cesium silver protactinium telluride (Cs₂Ag₂PaTe₄) (C2/m)
functional: r2SCAN+rVV10
maximum sphere-projected spin moment: 1.08 μ_B

chromium manganese ruthenium germanide (CrMnRuGe) (F4̄3m)
functional: r2SCAN
Drude plasma frequency: 3.79 eV
RMS Fermi velocity: 4.00 ×10⁵ m/s
ρ·λ: 14.4 ×10⁻¹⁶ Ω m²
spin polarisation of the current: 82 %

Sr5P3F (P63/mcm)
functional: r2SCAN+rVV10
density: 4.02 g cm⁻³

intermetallic Ca₃PtAl₃Sn₂ (P6̄2m)
functional: r2SCAN
Sn 5p electron count per atom (filled states): 3.6
tin 5p band centre (filled states only, Fermi level at zero): -1.87 eV

niobium platinum silicide (NbPtSi) (Pnma)
functional: r2SCAN
Nb 4d electron count per atom (filled states): 4.4
niobium 4d band centre (filled states only, Fermi level at zero): -2.83 eV
Pt 5d electron count per atom (filled states): 8.9
platinum 5d band centre (filled states only, Fermi level at zero): -4.95 eV
Si 3p electron count per atom (filled states): 2.9
silicon 3p band centre (filled states only, Fermi level at zero): -4.81 eV

potassium thorium sulfide (K₂ThS₃) (C2/m)
functional: r2SCAN+rVV10
Bader partial charge averaged over K sites: 0.81 e
Bader partial charge averaged over Th sites: 2.37 e
Bader partial charge averaged over S sites: -1.33 e

potassium thallium manganese chloride (K₃TlMn₂Cl₉) (P3̄m1)
functional: HSE06
max abs(m) in Mn atomic spheres: 4.36 μ_B
max abs(m) in Tl atomic spheres: 0.24 μ_B

Co2Sc3B2N3 (I4/mmm)
functional: r2SCAN
interband imaginary permittivity ε″ at 3 eV: 10
interband imaginary permittivity ε″ at 5 eV: 8.0

silver magnesium scandium fluoride (Ag₂MgScF₇) (Imm2)
functional: r2SCAN
energy separation between the two highest valence bands: 0.00 eV

CsMgSbS₃ (P2₁/m)
functional: r2SCAN+rVV10
energy separation between the two highest valence bands: 0.01 eV

Ni2Pt6Ge (C2/m)
functional: r2SCAN
site-projected magnetic moment of Ni: 0.97 μ_B

Rb₅SbS₄Br₂ (Amm2)
functional: r2SCAN+rVV10
CBM effective mass: 1.40 mₑ